Within r2SCAN+U, triclinic RbMn(CO3)2 in #2 is found to have a NN C–O separation of 1.26 Å, a NN Mn–O separation of 1.94 Å and a NN Rb–O separation of 2.86 Å.

orthorhombic CuMgPu2O8 in #65 was studied in DFT (r2SCAN), where its absolute local spin moment on Cu including SOC equals 0.68 μB, its absolute local spin moment on Pu including SOC equals 1.75 μB, its absolute local spin moment on O including SOC equals 0.12 μB and its total spin magnetization with SOC equals 2.77 μB per formula unit.

Within DFT (r2SCAN), η-carbide Mo4Ni2C is found to have an average QTAIM charge of Mo of 0.67 e, an average QTAIM charge of Ni of -0.54 e and an average QTAIM charge of C of -1.62 e.

rhombohedral Sn2Te2Se in #166 was studied in r2SCAN+rVV10, where its 450 nm reflectance equals 43 %, its 550 nm reflectance equals 36 %, its 633 nm reflectance equals 49 % and its 650 nm reflectance equals 49 %.